First-principles data

With MS-B86bl, we obtain for BaCaAu2Ag2 (P-3m1) (under 2 GPa) a cell volume per atom of 25.1 Å³/atom.
With BEEF-vdW, we obtain for ZrC2 (P6/mmm) (using the ZrB2 cell parameters) a DOS near E_F (about ±0.2 eV) of 0.332 states/eV per atom and a mean magnitude of the group velocity on the Fermi surface of 7.906 10⁵ m/s.
With optB86b-vdW, we obtain for In2Se (P-3m1) (-1.5% biaxial strain in the (11-20) plane) a cell volume per atom of 27.2 Å³/atom.
With DFT-LDA, we obtain for MgZn3Te4 (P-43m) (-3% (110) biaxial strain) an elastic strain energy of 12.80 meV/atom and an average in-plane normal stress (+ tensile, − compressive) of -2.312 GPa.
Calculations on Ti4AgAl5 (P4/mmm) with DFT (PBEsol) yield a formation energy of -0.36 eV/atom.
With hybrid DFT (HSE06), we obtain for HfSnO4 (Cmmm) a cell volume per atom of 12.2 Å³/atom.
With WC, we obtain for MgSc3Mn2 (P4/mmm) (using the MgSc3Ru2 cell parameters) a total magnetic moment per atom of 0.53 Bohr magnetons per atom.
With r2SCAN+D3(BJ), we obtain for SnGe3 (P3m1) (-2% [11-20] uniaxial strain) a DOS near E_F (about ±0.2 eV) of 0.051 states/eV per atom.
With DFT (PBEsol), we obtain for Sn7C (Pmm2) (+0.75% uniaxial strain along [001]) (remark: without LO-TO splitting) a highest Γ-point phonon frequency of 488 cm^-1.
With r2SCAN+D3(BJ)-ATM, we obtain for PdCu5 (P-62m) a formation energy of -0.04 eV/atom.
With PET-MAD-S 1.6 (machine-learned potential), we obtain for NaSrAlH6 (F-43m) a formation energy of -0.36 eV/atom.
Calculations on RbTlI2O6 (Pm) (using the KRbI2O6 cell parameters) with HSE12s yield a calculated minimum direct band gap of 4.099 eV.
With DFT (r2SCAN), we obtain for La2CuSiAl6 (P4mm) a 300 K lattice-scattering resistivity in the basal plane of 58.38 micro-ohm cm, a phonon resistivity ρ_ph parallel to c at T = 300 K of 47.86 micro-ohm cm, an electron-phonon interaction constant lambda of 0.739 and an electronic mean free path ℓ at 300 K of 3.430 nm.
Calculations on CdSiN2 (I-42d) (-2.25% biaxial strain in (001), no Poisson relaxation) with PBE0 yield a calculated minimum direct band gap of 4.628 eV.
Calculations on NaLi2MoF6 (R-3) (+3% [0001] uniaxial strain) with MACE-MPA-0 (machine-learned potential) yield an elastic strain energy of 3.315 meV/atom and an axial stress under uniaxial loading (tensile positive) of 2.837 GPa.
With hybrid DFT (HSE06), we obtain for cubic perovskite SrFeO3 (Pm-3m) (+4.5% uniaxial strain along [001]) a cell volume per atom of 11.5 Å³/atom.
With DFT (r2SCAN), we obtain for TaAu5 (P-62m) a formation energy of -0.03 eV/atom.
With hybrid DFT (HSE06), we obtain for La4SnSe3 (I4/mmm) a formation energy of -1.91 eV/atom.
Calculations on In4GaAl3As8 (P-4m2) with DFT-LDA yield a calculated minimum direct band gap of 0.273 eV.
With hybrid DFT (HSE06), we obtain for Ir3Au (R-3m) (remark: without LO-TO splitting) a highest Γ-point phonon frequency of 206 cm^-1.
With DFT-LDA, we obtain for PdGaAl (F-43m) a formation energy of -0.56 eV/atom.
With DFT (PBEsol), we obtain for Ta4Al2CN (P-3m1) an elastic tensor component C33 of 356.5 GPa, an elastic tensor component C44 of 159.8 GPa, a Poisson's ratio (Voigt–Reuss–Hill average) of 0.256, a longitudinal sound velocity v_l (polycrystalline) of 5.617 km/s, a polycrystalline shear wave velocity of 3.216 km/s and a θ_D^el of 443.0 K.
With hybrid DFT (HSE06), we obtain for LaYInAl (F-43m) a formation energy of -0.52 eV/atom.
With MGGAC, we obtain for Al5P4Sb (I-4) (-4.5% (001) biaxial strain) a calculated E_g of 1.72 eV.